When rhombohedral GaAl₃BAs₅ (R3m) (R3m ordering, 7% unlike pairs) is calculated with PET-MAD-S 1.6+D3(BJ) (machine-learned potential), the energy measured from that of the R3m ordering with an unlike-pair fraction of 14% is 6.569 meV per atom.
We ran r²SCAN on rhombohedral Cd₅SSeTe₃ (R3m) (R3m ordering, 21% unlike pairs) and found that its energy measured from that of the R3m ordering with an unlike-pair fraction of 14% is 0.624 meV per atom.
We ran r²SCAN on rhombohedral Mg₃Hg₄Se₇ (R3m) (R3m ordering, 43% unlike pairs) and found that its energy measured from that of the R3m ordering with an unlike-pair fraction of 14% is 2.591 meV per atom.